Bi2S2Te (space group R3m) / Boltzmann equation in r2SCAN+rVV10 / share of the lattice thermal conductivity that is tunnelling between modes at 300 K by the Boltzmann equation in r2SCAN: 10.13 % / ratio of the best direction's lattice thermal conductivity to the worst's at 300 K by the Boltzmann equation in r2SCAN: 2.56 / lattice thermal conductivity in its worst direction at 300 K by the Boltzmann equation in r2SCAN: 0.83 W/(m K) / mean width of the phonons, as a share of their frequency, at 300 K by the Boltzmann equation in r2SCAN: 4.61 % / mean lattice thermal conductivity at 300 K by the Boltzmann equation in r2SCAN: 1.69 W/(m K)
Ba2Pd (space group P63/mmc) / r²SCAN / net magnetic moment: 0.00 μB per atom
AlB2 (space group P6/mmm) / r²SCAN / resistivity at 300 K: 4.0 μΩ cm
GeTeZr (space group P4/nmm), (001) facet / r²SCAN / work function: 4.77 eV
V3SbO10 (space group P1) / r²SCAN / net magnetic moment: 0.00 μB per atom
hafnium monosulfide (HfS) (space group P63/mmc), (10-10) facet / r²SCAN (remark: perhaps lowered by a distortion) / surface energy: 0.97 J/m²
BBaCuSe3 (space group P21) / HSE (remark: without LO-TO splitting) / highest zone-center phonon frequency: 743 cm⁻¹
(NO2)MoOF5 (space group Cm) / HSE / calculated band gap: 5.29 eV
GeS2 (space group I-42d) / r²SCAN / lattice thermal conductivity along a at 300 K by the Boltzmann equation in r2SCAN: 6.57 W/(m K) / lattice thermal conductivity along b at 300 K by the Boltzmann equation in r2SCAN: 6.57 W/(m K) / lattice thermal conductivity along c at 300 K by the Boltzmann equation in r2SCAN: 8.96 W/(m K) / free path beyond which half of the heat is carried at 300 K by the Boltzmann equation in r2SCAN: 37.4 nm / mean lattice thermal conductivity with one isotope of each element at 300 K by the Boltzmann equation in r2SCAN: 7.58 W/(m K) / share of the heat-carrying phonons' scattering that is by four-phonon collisions at 300 K by the Boltzmann equation in r2SCAN: 13.3 %
Al2BeP4Si (space group I-4) / r²SCAN / net magnetic moment: 0.00 μB per atom
Ag2AuSn5P6 (space group P-3m1) / r²SCAN / formation energy: 0.05 eV per atom
AlAs2Ge2LiSi5 (space group P3m1) / r²SCAN / formation energy: -0.18 eV per atom
YZr6N8 (space group Fm-3m) / r²SCAN / ratio of the second-greatest to the greatest of the three principal plasma energies: 1 / share of sunlight that a flat surface absorbs: 49 % / transmittance of daylight through a film 200 nm thick: 6 % / plasmonic quality −ε1/ε2 at 555 nm: 0.00 / reflectance at 555 nm: 11 % / contrast of the reflectance between polarisations at 555 nm: 0 points
Cu2NiSnO4 (space group P2/m) / r2SCAN+U / calculated band gap: 0.94 eV
Cs2NiTe2 (space group Pbam), temperature: 600, bands: hse06, carriers: electrons, doping: 21 / phonons at Γ and the response to a field (r2SCAN+rVV10) / static permittivity, as AMSET was given it: 9.6 / polar phonon's effective energy: 10 meV
Ta4OsSi3 (space group I4/mcm) / r²SCAN / shear modulus: 115 GPa / Young's modulus: 297 GPa